DFT results

| crystal | symmetry | case | method | remark | result |
|---|---|---|---|---|---|
| gas-phase ion-pair formation e⁻ + ZrCl3(SMe) → ZrCl3⁺ + SMe⁻ + e⁻ | - | - | r2SCAN-D4//ωB97X-D3(BJ) | not checked against measurements | thermochemical threshold energy at 0 K 9.62 eV |
| amorphous TiO2 with 4.1×10¹⁴ OH/cm² | - | reaction [C6H6N]* + HfCl4 → Cl* + [C6H6N]HfCl3 at a full inhibitor layer of aniline (bound by aniline + OH* → C6H6N* + H2O; 2.7 per nm²), less one molecule per cell,, 1.46 nm² supercell, gas pressure 10 Pa | transition-state theory on HSE06-D3(BJ)//r2SCAN+rVV10 | not checked against measurements; in the adsorbed product the ligand only bridges to the surface; no saddle was found; one patch of a glass that a learned potential made; the product can fall back, so it assumes a further step that takes 1 s; the products lie above the transition state; with estimated vibrations | log10 of the net rate per site in s⁻¹, ignoring competing reactions (150 °C) -14.1; log10 of the net rate per site in s⁻¹, ignoring competing reactions (250 °C) -11.2; log10 of the net rate per site in s⁻¹, ignoring competing reactions (350 °C) -6.7 |
| fluorinated α-Al2O3(0001), with 10.2 F per nm² | - | reaction Al(CH3)3* → Al vacancy + Al(CH3)3(g) at a top Al atom (originally bonded to 3 F and 3 O), in a rebuilt form of the surface, 1.37 nm² cell | HSE06-D3(BJ)//r2SCAN+rVV10 | not checked against measurements; a state may be metastable; the starting site has a lower form; the surface has many rebuilt forms, and lower ones may exist | desorption energy of the etch product 3.30 eV |
| amorphous In-Ga-Zn-O (In:Ga:Zn = 1:3:2) | - | O atom (of a hydroxyl; neighbours Zn at 2.04 Å (which has 4 O), In at 2.19 Å (6 O), In at 2.33 Å (5 O); H at 0.986 Å; 0.99 Å from the defect) at interstitial H (charge -1; as a hydroxyl; nearest metals Zn at 2.5 Å, In at 2.7 Å, Ga at 2.8 Å, In at 2.8 Å and In at 3.0 Å) | HSE06 ΔSCF on r2SCAN geometries | a learned potential made the glass; metals trap two of the electrons, and in HSE06 such forms are almost never as stable as charge +1; includes a lasting rearrangement of the glass; without the cell's charged background, about 0.2 eV higher per unit of positive charge | core-level O 1s binding-energy shift (relative to its element's mean in the defect-free film) 1.18 eV |
| reduced-density amorphous InGaZnO4 (ρ = 4.75 g cm⁻³) | - | O atom (neighbours In at 2.09 Å (which has 4 O), In at 2.10 Å (5 O), In at 2.14 Å (5 O); 2.46 Å from the defect) at an O vacancy holding one H (charge +1; as H on metal; the missing O was bonded to 3 In; nearest metals In at 1.9 Å, In at 2.1 Å, In at 2.1 Å, Zn at 3.2 Å and Zn at 3.4 Å) | LAK ΔSCF on r2SCAN geometries | not checked against measurements; a learned potential made the glass; without the cell's charged background, about 0.2 eV higher per unit of positive charge | core-level O 1s binding-energy shift (relative to its element's mean in the defect-free film) -0.32 eV |
| hydroxylated monoclinic HfO2(-111), with 2.3 terminal OH and 2.3 bridging OH per nm² | - | reaction O-H* + SiPh(OMe)3 → O-SiPh(OMe)2* + MeOH (first ligand exchange), 1.31 nm² cell | r2SCAN+rVV10 | - | length of the new Si-O bond in the product 1.80 Å |
| reactant complex of the gas-phase abstraction Ni(acac)2 + Cl → Ni(CH3C(O)CHC(CH2)O)(acac) + HCl | - | quartet; acac: acetylacetonate | ωB97X-V | - | C-H distance (bond that the reaction breaks) 1.10 Å; C-H Mayer bond order (bond that the reaction breaks) 0.95; Cl-H distance (bond that the reaction forms) 3.82 Å; Cl-H Mayer bond order (bond that the reaction forms) 0.00 |
| amorphous silicon oxycarbide with 9% C and no H (modelled as Si42C10O64) | - | one HF molecule, at one cell's lowest site, centred 2.62 Å from the nearest atom of the undisturbed glass, closest contact H to O 1.69 Å | r2SCAN on r2SCAN+rVV10 geometries | not checked against measurements; the glass is a bond-switching model; for the intact gas, which may also react with the glass | solution energy (from the free gas, negative if bound) -0.42 eV |
| Mo(110), with half a layer of O in threefold hollows (2×1) | - | etch step *Mo + *OH + HF(g) → *Mo-F + H2O(g) (HF turning OH into H2O; once the site has reacted with 1 HF), 1.12 nm² supercell | r2SCAN+rVV10 | - | Mo-F distance at the transition state (a bond that the reaction forms) 2.13 Å; O-H distance at the transition state (a bond that the reaction forms) 1.06 Å; F-H distance at the transition state (a bond that the reaction breaks) 1.33 Å; O-Mo distance at the transition state (a bond that the reaction breaks, shortest of 3) 2.28 Å; O-Mo distance at the transition state (a bond that the reaction breaks, longest of 3) 3.32 Å; lower bound on the transition state's imaginary frequency 109 cm-1 |
| amorphous In-Ga-Zn-O (In:Ga:Zn = 2:1:1) | - | O atom (bonded to 3 In at 2.08 to 2.14 Å), pristine structure from quench run 1 | HSE06 on r2SCAN geometries | such values missed their lab check; a learned potential made the glass | quadrupole coupling C_Q of ¹⁷O 5.73 MHz |
| 3C-SiC | F-43m | Mn migration by the interstitial mechanism, path: the lowest for long-range travel, charge +2 | DFT (PBEsol) | not checked against measurements | migration barrier 2.76 eV; migration volume (positive if pressure raises the barrier) 3.4 Å³; slope of the migration barrier with tensile biaxial strain in the (001) plane -61 meV/%; slope of the migration barrier with tensile strain under uniaxial stress along [110] (minimum over orientations) -78 meV/%; slope of the migration barrier with tensile strain under uniaxial stress along [110] (maximum over orientations) 14 meV/% |
| aqueous conversion of [Cd(C3H4N2)(OH)(H2O)4]⁺ (octahedral, singlet, ligand bound by 1 ring N, protonated at ring N) to [Cd(C3H4N2)(OH)(H2O)3]⁺ (trigonal bipyramidal, singlet, ligand bound by 1 ring N, protonated at ring N) | - | balanced by liquid water; ligand, in any protonation state: imidazole | ωB97M-V/SMD//B3LYP-D4 with 12 explicit outer waters and a learned potential's vibrations | not checked against measurements; unsure by about 10 kJ/mol | standard Gibbs energy change at 25 °C 10.0 kJ/mol |